Calculated properties

Crystal	Symmetry	System	Method	Remark	Defect formation energy [eV]
Y3NiIn3Si2	P31m	V_Y⁰, 27 atoms per supercell, pure elements as reference	r2SCAN+SOC	doubtful: it includes the strain energy of another functional's geometry	2.77
SrPb2Te3	P-3m1	neutral Te vacancy (next to 3 Pb and 3 Sr), 24-atom cell, from the pure elements	DFT (PBEsol)	-	2.75
CaLa4Te5	I4/mmm	neutral La-on-Te antisite (next to 4 Ca and 2 La), 50-atom cell, from the pure elements	SevenNet-0 (machine-learned potential)	-	5.14
Ba2Zn3In2	C2/m	V_Zn⁰ (6-fold site), 28 atoms per supercell, pure elements as reference	DFT (PBEsol)	-	0.67
SrAs	P-6m2	V_Sr⁰ (site 2 of 2), in the arsenic-rich limit, using a cell of 32 atoms	DFT (r2SCAN)	-	2.07
Ti2Nb3CN4	P-6m2	neutral C vacancy, 40-atom cell, from the pure elements	DFT (r2SCAN)	-	0.84
HfZr2O	Pnna	Zr_i⁰, 32 atoms per supercell, pure elements as reference	MACE-MPA-0 (machine-learned potential)	-	3.46
CaCr2HfO6	R3	V_Ca⁰, 40 atoms per supercell, pure elements as reference	r2SCAN+rVV10	doubtful: it includes the strain energy of another functional's geometry	8.05
La3Pd	Cmcm	V_Pd⁰, in the palladium-rich limit, using a cell of 24 atoms	DFT (PBEsol)	-	1.93
FePt4Pd4	I4/mmm	V_Pd⁰, 27 atoms per supercell, pure elements as reference	DFT (PBEsol)	-	1.65
Cs2Rb2OBr2	I4/mmm	Li_i⁰, 35 atoms per supercell, pure elements as reference	DFT (r2SCAN)	-	0.78
MnBiS2Br	C2/m	V_Mn⁰ (next to 4 Br and 2 S), 30 atoms per supercell, pure elements as reference	PET-OMat-S (machine-learned potential)	not the ground state	1.44